* Nb4C3 (R-3m): GGA-PBEsol ΔE_f -0.63 eV per atom
* trigonal Ta2WC3 (No. 164): GGA-PBEsol ΔE_f -0.39 eV per atom
* trigonal In4Se3S (No. 156): r2SCAN+D4 (remark: doubtful: it includes the strain energy of another functional's geometry) ΔE_f -0.68 eV per atom
* 6H-zinc sulfide, starting from P63mc structure 1: DFT-LDA (remark: doubtful: it includes the strain energy of another functional's geometry) ΔE_f -0.87 eV per atom; vs experimental value: ZnS (phase not stated): formation enthalpy -206 kJ/mol, or -1.068 eV/atom (298 K)
* orthorhombic Mg3CO (No. 67): GGA-PBE ΔE_f -0.44 eV per atom
* trigonal InGaSb2 (No. 156): GGA-PBEsol ΔE_f -0.08 eV per atom
* ZrHfSi2 (Pmmn): revPBE (remark: doubtful: it includes the strain energy of another functional's geometry) ΔE_f -0.49 eV per atom
* trigonal CCr2 (No. 164): GGA-PBE ΔE_f -0.04 eV per atom
* tetragonal CaSnBi2 (No. 123): AM05 ΔE_f -0.44 eV per atom
* monoclinic GeZn2O3 (No. 8): r2SCAN+rVV10 (remark: doubtful: it includes the strain energy of another functional's geometry) ΔE_f -1.43 eV per atom
* monoclinic CoPtSi2 (No. 4): GGA-PBE ΔE_f -0.43 eV per atom
* trigonal GaB2N2As (No. 156): PET-OMAD-S (machine-learned potential) ΔE_f -0.27 eV per atom
* Pb2TiRuO6 (P4/mmm): GGA-PBE ΔE_f -1.59 eV per atom
* monoclinic MoTi2Se6 (No. 12): PET-OMAD-S (machine-learned potential) (remark: doubtful: it includes the strain energy of another functional's geometry) ΔE_f -0.91 eV per atom
* trigonal MgZnO2 (No. 156): r2SCAN+rVV10 (remark: doubtful: it includes the strain energy of another functional's geometry) ΔE_f -2.33 eV per atom
* Ga2NAs (P3m1): PET-MAD-S 1.6 (machine-learned potential) ΔE_f -0.20 eV per atom